PBEsol predicts that Sr₄AuGa (space group P4/mmm) has a density of states within about 0.2 eV of the Fermi level of 0.913 states/eV per atom.

HSE06 gives a (10-10) film of YNi2Ge (about 10 Å thick (on the ordered crystal's own axes), with Pt for the outermost Ni) a density of states within about 0.2 eV of the Fermi level of 0.427 states/eV per atom.

HSEsol predicts that the (010) surface of SrRhBi (space group P21/m) (4.5 Å film) has a density of states within about 0.2 eV of the Fermi level of 0.735 states/eV per atom.

r2SCAN+SOC predicts that the (112̄0) facet of BaCuSi (space group P6̄m2) (10.3 Å thick film) has a density of states within about 0.2 eV of the Fermi level of 0.724 states/eV per atom.

r2SCAN gives the (112̄0) facet of Ti₂Nb₂C₃N (space group R3̄m) (6.2 Å thick film) a density of states within about 0.2 eV of the Fermi level of 0.456 states/eV per atom.

HSE06 gives the (110) surface of CoPtCuAl5 (space group P4mm) (8.0 Å film) a density of states within about 0.2 eV of the Fermi level of 0.280 states/eV per atom, a spin polarisation near the Fermi level of -5.27 % and a largest spin moment on one atom of 1.602 μB.

rev-vdW-DF2 predicts that the (100) facet of Pt₄Pd₄Bi (space group I4/mmm) (4.2 Å thick film) has a density of states within about 0.2 eV of the Fermi level of 1.814 states/eV per atom.

r2SCAN gives the (112̄0) facet of Mo₂GaC (space group R3m) (7.5 Å thick film) a density of states within about 0.2 eV of the Fermi level of 0.648 states/eV per atom.

PBEsol predicts that a (100)-oriented slab of Pt₂Al (thickness: approx. 11 Å) has a density of states within about 0.2 eV of the Fermi level of 0.406 states/eV per atom.

HSE06 gives the (110) facet of Hf₅Zn₃ (space group P4/mmm) (4.5 Å thick film) a density of states within about 0.2 eV of the Fermi level of 0.756 states/eV per atom.

GAM predicts that AgIn8 (space group I4/mmm) has a density of states within about 0.2 eV of the Fermi level of 0.440 states/eV per atom.

HSE06 predicts that the (100) facet of Zr₂ZnAl (space group I4/mmm) (6.4 Å thick film) has a density of states within about 0.2 eV of the Fermi level of 0.682 states/eV per atom.

MS0 gives a (0001)-oriented slab of Ta₅Mo₂ (≈13-Å-thick layer, film plane {111} in the underlying cubic frame, outermost Ta exchanged for Nb) a density of states within about 0.2 eV of the Fermi level of 1.074 states/eV per atom.

PBEsol gives the (11-20) surface of TiAuAl (space group P-6m2) (4.3 Å film) (remark: doubtful) a density of states within about 0.2 eV of the Fermi level of 1.390 states/eV per atom.

HSEsol predicts that Ta₃NbP₄ (space group Imm2) has a density of states within about 0.2 eV of the Fermi level of 0.122 states/eV per atom.

HSE06 gives the (001) facet of alpha-CV₂ (7.5 Å thick film) a density of states within about 0.2 eV of the Fermi level of 0.304 states/eV per atom.